[DFT (r2SCAN)] Hg6SeSTe4 (C2): hole mass (harmonic mean over directions) = 0.715 m_e, highest zone-centre vibration of the computed cell = 316.0 cm⁻¹, energy of mixing from Hg3SeTe2 and Hg3STe2 in the C2 structure = 0.399 meV/atom
[AM05] Y3CuO6 (P2/m): hole mass (harmonic mean over directions) = 1.156 m_e
[DFT (r2SCAN)] ZnGa2SnN4 (I-42m): hole mass (harmonic mean over directions) = 0.283 m_e
[DFT (PBEsol)] LaSc2In2N5 (C2/m) (remark: doubtful): hole mass (harmonic mean over directions) = 0.624 m_e
[MS-PBEl] SrBi2Al2O7 (R32) (remark: doubtful): hole mass (harmonic mean over directions) = 4.759 m_e
[DFT (r2SCAN)] CaIn2S3O (Cm) (remark: doubtful): hole mass (harmonic mean over directions) = 0.691 m_e
[DFT (LDA)] Ba3SiSe3SO (Cm) (remark: doubtful): hole mass (harmonic mean over directions) = 0.651 m_e
[MGGAC] Cs5ClI4 (Immm) (remark: doubtful): hole mass (harmonic mean over directions) = 1.832 m_e
[TASK] KB2BiO6 (R-3) (remark: doubtful): hole mass (harmonic mean over directions) = 4.205 m_e
[GLLB-SC] HfZrS3Se (Pm): hole mass (harmonic mean over directions) = 0.390 m_e
[TPSS] yttrium lithium fluoride (P4/mmm): hole mass (harmonic mean over directions) = 2.426 m_e
[SCAN+rVV10] Ba2LiAuO4 (P4/mmm): hole mass (harmonic mean over directions) = 1.255 m_e
[MS-B86bl] BaSn2Te3 (P-3m1): hole mass (harmonic mean over directions) = 0.211 m_e
[DFT (PBEsol)] K2SiF2Cl4 (C2/m) (remark: doubtful): hole mass (harmonic mean over directions) = 1.412 m_e
[DFT (PBEsol)] LuSc2F9 (R-3): hole mass (harmonic mean over directions) = 3.630 m_e, shear modulus (Hill average) = 38.25 GPa, Young's modulus (Hill average) = 98.76 GPa, highest zone-centre vibration of the computed cell = 563.5 cm⁻¹, Poisson's ratio (Hill average) = 0.291, longitudinal speed of sound in a polycrystal = 5.201 km/s
[rVV10] Ga4Al4TeSe7 (P3m1): hole mass (harmonic mean over directions) = 0.282 m_e